DFT results

## the gas-phase dissociation SiH(OH)3 → SiH(OH)2 + OH
ωB97M-V//ωB97X-D3(BJ) results
remark: not checked against measurements
bond dissociation energy at 0 K: 5.82 eV

## amorphous InGaZnO4 (cooled at 3 K/ps), O atom (bonded to 3 In and 1 Ga; 3.06 Å from the defect) at an O vacancy (charge +2; the missing O was bonded to 2 In and 1 Zn; nearest metals In at 2.2 Å, Zn at 2.5 Å, Ga at 2.9 Å, In at 3.4 Å and Zn at 3.5 Å)
HSE06 on r2SCAN geometries results
remark: such values missed their lab check; a learned potential made the glass
quadrupole coupling C_Q of ¹⁷O: 2.11 MHz

## hydroxylated (0001) surface of α-Al2O3 with a bridging OH density of 15.3 nm⁻², O atom (in C3H7AlO; bonded to C and Al) of the adsorbed product of the step O-H* + O-AlMe(OiPr)* → (O)2Al(OiPr)* + CH4 (earlier: AlMe2(OiPr) monomer binds at O-H and loses Me as CH4), adsorbed at a surface density of 0.73 × 10¹⁴ per cm²
PBEsol ΔSCF on r2SCAN+rVV10 geometries results
remark: its lab check passed, but had no case like this; the product may have lower forms
core-level O 1s binding energy (from the vacuum level of the adsorbate-free surface, calibrated to one measured line): 535.49 eV
core-level O 1s binding-energy shift (relative to the substrate's own line): 1.14 eV

## aqueous conversion of [Ba(C2H3O2)(H2O)7]⁺ (distorted dodecahedral, singlet, ligand bound by 1 carboxyl O) to [Ba(C2H3O2)(H2O)8]⁺ (capped square antiprismatic, singlet, ligand bound by 1 carboxyl O), balanced by liquid water; ligand, in any protonation state: acetate
ωB97M-V/SMD//B3LYP-D4 with no outer waters results
remark: not checked against measurements
standard Gibbs energy change at 25 °C: 10.1 kJ/mol

## interstitial O in amorphous In-Ga-Zn oxide (In:Ga:Zn = 3:1:2), at a site where it rests at charge 0 as a peroxide ion, with O bonded to Ga at 1.95 Å, Zn at 2.38 Å, and O bonded to Zn at 1.98 Å, In at 2.40 Å, In at 2.50 Å, Fermi level at the conduction band minimum, against ½O2
HSE06 (relaxed in HSE06) results
remark: a learned potential made the glass; not checked against measurements, and a related check on crystals missed; one site in one model
formation energy (charge 0): 0.53 eV

## Cu in Fm-3m, kink in the B step (close-packed, with a triangular microfacet) on the (111) surface, unreconstructed, from the vicinal (9 11 5) surface with kinks 6.3 Å apart and terraces 7.3 Å wide, for the Cu atom with 8 neighbours within 3.03 Å
GGA-PBEsol results
outward displacement from the bulk site (normal to the vicinal surface): -0.08 Å
mean change in its bond lengths from the bulk: -1.2 %
centre of its occupied d states (relative to the Fermi level): -2.51 eV

## polar dissociation of an isolated Si(O)HBr molecule to SiHBr⁺ and O⁻ by electron impact
B2GP-PLYP-D3(BJ)//ωB97X-D3(BJ) results
remark: not checked against measurements
thermochemical threshold energy at 0 K: 13.53 eV

## splitting of cyclo[CH(SiH2)CHCHCHCH]* into cyclopentadienyl* and SiH2* on CsCl-type RuSi(110) with mixed Ru/Si termination
rev-vdW-DF2 results
Si-C distance in the transition state (breaking bond): 2.88 Å
magnitude of the transition state's imaginary frequency (rigid slab): 52 cm-1
net Bader charge on the adsorbate in the transition state: 0.05 e
zero-point correction to the forward barrier: -0.06 eV

## gaseous SnMe3(NSi2H6), name: (disilylamido)trimethyltin
binary-encounter-Bethe (BEB) theory on Hartree-Fock orbitals with an ωB97M-V threshold results
remark: not checked against measurements
peak total electron-impact ionization cross section: 22.4 Å²
electron energy at the peak of the ionization cross section: 68 eV

## homogeneous gas reaction in which WBr5 and Si2H6 swap ligands to yield WHBr4 and SiH3SiH2Br
ωB97M-V//ωB97X-D3(BJ) results
Eckart tunneling factor at the highest transition state (100 °C): 1
Eckart tunneling factor at the highest transition state (200 °C): 1
Eckart tunneling factor at the highest transition state (300 °C): 1
Eckart tunneling factor at the highest transition state (400 °C): 1

## WCl6 adsorbed on bare Si(100), with buckled dimers (p(2×2)), coverage 0.85 per nm², reacted: split into WCl3 (on Si) and 3 × Cl (on Si), 3 W-Cl bonds opened
RPBE-D3//r2SCAN+rVV10 results
remark: the same calculation in r2SCAN+rVV10 missed its lab check; other products may be lower
reactive adsorption energy from the gas (negative if exothermic): -5.04 eV

## defect complex of an oxygen vacancy and an added nitrogen atom near the a-Al2O3/a-InGaZn4O7 heterointerface, a-Al2O3 side of interface 1, d = 0.7 Å
r²SCAN results
remark: one site in one model; includes a wider rearrangement of the stack; a lower structure may be missing; not checked against measurements
passivation reaction energy (negative if exothermic) exchanging atoms with N2 molecules (Fermi level at mid-gap of amorphous InGaZn4O7): 2.24 eV
passivation reaction energy (negative if exothermic) from NH3, releasing 3/2 H2 (Fermi level at mid-gap of amorphous InGaZn4O7): 3.23 eV

## a-HfO2 on a-In2O3, Hf atom (bonded to 8 O at 2.10 to 2.35 Å; 4.4 Å into the amorphous HfO2 from the interface) in a stack
HSE06 ΔSCF results
remark: atoms' shifts narrowly missed their lab check; one small model of the interface; the frozen core made Hf's shifts 21% too large in test molecules
core-level Hf 4f binding-energy shift (relative to the mean line inside the amorphous HfO2): 0.09 eV

## rhombohedral Cu9S5, r2SCAN-relaxed structure
LAK + Boltzmann transport with a constant mean free path results
remark: not checked against measurements
transverse orbital magnetoresistance Δρ/ρ (averaged over three axes, with field times mean free path at 100 T nm): 3.5 %
transverse orbital magnetoresistance Δρ/ρ (averaged over three axes, with field times mean free path at 1000 T nm): 79 %
longitudinal orbital magnetoresistance Δρ/ρ (averaged over three axes, with field times mean free path at 100 T nm): 2.6 %
longitudinal orbital magnetoresistance Δρ/ρ (averaged over three axes, with field times mean free path at 1000 T nm): 42 %

## Gd,Ti-codoped polar orthorhombic (Pca2_1) ZrO2 with Gd on 6.25% and Ti on 3.12% of the cation sites and compensating vacancies on 1.56% of the O sites, fully relaxed, single Zr29Gd2TiO63 SQS
r2SCAN+rVV10 results
remark: not checked against measurements
lattice constant a: 5.270 Å
lattice constant b: 5.088 Å
lattice constant c: 5.112 Å

## monoclinic P21/c Hf0.5Zr0.5O2 with 6.25% cation-site Ga doping and 1.56% of O sites vacant for charge compensation, epitaxially strained to the (001) plane of the polar phase at +2% biaxial strain, in its own lowest-energy orientation, single Hf15Zr15Ga2O63 SQS
r2SCAN+rVV10 results
effective coordination number of O: 3.3
mean bond length of O: 2.119 Å